Computed values

* K3NpZr2Te6 (space group P-1): r²SCAN+rVV10 net magnetization 0.50 μB/atom
* monoclinic Ba3Bi (space group #11): r²SCAN+rVV10 net magnetization 0.21 μB/atom
* tetragonal Ni5Ir2GaSi2 (space group #127): r²SCAN net magnetization 0.08 μB/atom
* tetragonal CsMnBi (space group #129): r²SCAN+rVV10 net magnetization 0.00 μB/atom